First-principles data

WPt (Pmma) | DFT (r2SCAN) | DOS near E$_F$ (about ±0.2 eV): 0.574 states/eV per atom | Fermi-surface average of v$_F$: 4.413 10⁵ m/s
Pt$_4$SiGe$_3$ (Pm), +3% isotropic strain within the (001) plane | optB88-vdW | DOS near E$_F$ (about ±0.2 eV): 0.284 states/eV per atom | E$_{strained}$ − E$_{unstrained}$: 16.53 meV atom⁻¹ | mean in-plane stress (negative in compression): 4.921 GPa
Ti-Ta-Al compound TiTaAl$_2$ (Pmmm), at a pressure of 6 GPa | DFT-PBEsol | DOS near E$_F$ (about ±0.2 eV): 0.633 states/eV per atom | Fermi-surface average of v$_F$: 4.205 10⁵ m/s
Ag-Al compound AgAl (R-3m) | rVV10 | DOS near E$_F$ (about ±0.2 eV): 0.294 states/eV per atom
Ag-Cu-Al compound AgCuAl$_2$ (Imm2), constrained to the NiCuAl$_2$ lattice | DFT (r2SCAN) | DOS near E$_F$ (about ±0.2 eV): 0.204 states/eV per atom | Fermi-surface average of v$_F$: 8.657 10⁵ m/s
Ru-Pt-Ni compound Ru$_4$PtNi$_3$ (P4/mmm), constrained to the Fe$_4$PtNi$_3$ lattice | DFT (r2SCAN) | DOS near E$_F$ (about ±0.2 eV): 1.159 states/eV per atom
Cu-Zn-Bi compound Cu$_6$ZnBi (Pmm2) | DFT-PBE | DOS near E$_F$ (about ±0.2 eV): 0.284 states/eV per atom
Mn-Fe-Pt-Co compound MnFePtCo$_5$ (Pmmm), uniaxial [010] strain of +2%, laterally clamped | DFT-PBEsol | DOS near E$_F$ (about ±0.2 eV): 1.233 states/eV per atom | spin polarisation in the vicinity of the Fermi level: -43.39 % | largest local spin magnetic moment μ$_{spin}$: 3.019 μB
AuAgHg2 (Fm-3m), on the lattice of AuAgGa2 | DFT-PBEsol | DOS near E$_F$ (about ±0.2 eV): 0.247 states/eV per atom | Fermi-surface average of v$_F$: 14.20 10⁵ m/s
PbGeSe3 (P3m1), +3% biaxial strain in the (0001) plane, other dimensions held | DFT-PBE | DOS near E$_F$ (about ±0.2 eV): 0.527 states/eV per atom
copper indium oxide (CuInO$_2$) (P3m1) | PBE+D3(BJ) | DOS near E$_F$ (about ±0.2 eV): 0.440 states/eV per atom | Fermi-surface average of v$_F$: 1.844 10⁵ m/s
Sb2Te (P4/nmm) | PBE+D3(BJ) | DOS near E$_F$ (about ±0.2 eV): 0.510 states/eV per atom
Sn$_4$C$_3$Ge (P3m1), at a pressure of 2 GPa | SCAN | DOS near E$_F$ (about ±0.2 eV): 0.229 states/eV per atom
tantalum vanadium carbide (Ta$_2$VC$_3$) (Immm), ε$_{biax}$ = +1.5% in the (100) plane, all other strains zero | rev-vdW-DF2 | DOS near E$_F$ (about ±0.2 eV): 0.429 states/eV per atom
KLaHfNbO6 (F-43m) | DFT-PBE | DOS near E$_F$ (about ±0.2 eV): 0.215 states/eV per atom
W-Mo compound WMo$_5$ (P2/m) | DFT-PBEsol | DOS near E$_F$ (about ±0.2 eV): 0.549 states/eV per atom